Calculated properties

Calculations on TlAgAcBr$_{5}$ (space group No. 15) with r²SCAN+rVV10 yield a computed electronic band gap of 3.52 eV.
Calculations on Ir6ZnGa5 (space group Cmmm) with DFT (r2SCAN) yield an average volume per atom of 13.7 Å³ per atom.
Calculations on WNi2Pt (space group Pnma) with DFT (r2SCAN) yield a bare plasma frequency ω$_{pl}$ of 3.49 eV, a √⟨v_F²⟩ of 3.24 ×10⁵ m/s, a ρ$_{0λ}$ product of 14.4 ×10⁻¹⁶ Ω m², a lowest free-carrier plasma energy of 2.27 eV, a maximum plasma frequency of 4.75 eV and a ρ$_{0λ}$ along the best axis of 7.89 ×10⁻¹⁶ Ω m².
Calculations on C$_{14}$H$_{16}$O$_{3}$ (space group No. 11) with hybrid DFT (HSE06) yield a computed electronic band gap of 2.83 eV.
With DFT (r2SCAN), we obtain for NZP-type sodium zirconium arsenate an energy spacing of the two uppermost valence bands of 0.00 eV.
With hybrid DFT (HSE06), we obtain for Tl$_{2}$PtI$_{4}$ (space group No. 123) a computed electronic band gap of 1.56 eV.
Calculations on BaRh$_{2}$GaSn (space group No. 107) with DFT (r2SCAN) yield a g(E$_{F}$) of 0.38 per eV per atom.
Calculations on TlPO$_{4}$·H$_{2}$O (space group No. 2) with DFT (r2SCAN) yield a NN H–O separation of 0.98 Å, a NN P–O separation of 1.53 Å and a NN Tl–O separation of 2.16 Å.
With DFT (r2SCAN), we obtain for gold(III) phosphate (AuPO$_{4}$) (space group No. 15) a slope of E$_{g}$ versus pressure of 90.9 meV/GPa, a computed volume deformation potential of the band gap a$_{V}$ of -2.19 eV, a computed direct band gap deformation potential ∂E$_{g}$,dir/∂ln V of -2.25 eV and a bulk modulus of 24.1 GPa.
With DFT (r2SCAN), we obtain for Sc$_{3}$SbO$_{7}$ (space group No. 20) an energy spacing of the two uppermost valence bands of 0.23 eV.
With DFT (r2SCAN), we obtain for Pd$_{2}$Au$_{3}$Bi$_{2}$ (space group No. 2) an elastic constant C$_{11}$ of 128 GPa, an elastic constant C$_{12}$ of 84.5 GPa, an elastic constant C$_{13}$ of 103 GPa, an elastic constant C$_{22}$ of 106 GPa, an elastic constant C$_{23}$ of 85.2 GPa and an elastic constant C$_{33}$ of 134 GPa.
Calculations on Cs2PaNp3O12 (space group P-1) with r²SCAN+U yield a distance to the convex hull of 7 meV/atom and a calculated density of 6.61 g cm⁻³.
Calculations on Sc$_{6}$CuAs$_{2}$ (space group No. 189) with DFT (r2SCAN) yield an unsigned quadrupole coupling constant (QCC) of As of 0.768 MHz and a highest-frequency As NQR line of 0.384 MHz.
With DFT (r2SCAN), we obtain for Ba3CoON2 (space group P4/mmm) a NN Co–N separation of 1.77 Å, a NN Ba–O separation of 2.67 Å and a NN Ba–N separation of 2.85 Å.
With r²SCAN+U+rVV10, we obtain for RbNaVI$_{6}$ (space group No. 149) a distance to the convex hull of 165 meV/atom, a calculated density of 4.02 g cm⁻³ and a formation energy per atom including spin-orbit coupling of -0.816 eV/atom.
With DFT (r2SCAN), we obtain for Sr$_{6}$Y$_{2}$Al$_{4}$O$_{15}$ (space group No. 5) an elastic constant C$_{44}$ of 55.5 GPa, an elastic constant C$_{55}$ of 67.6 GPa, an elastic constant C$_{66}$ of 54.5 GPa, an elastic constant C$_{15}$ of -5.6 GPa, an elastic constant C$_{25}$ of 3.8 GPa and an elastic constant C$_{35}$ of -2.4 GPa.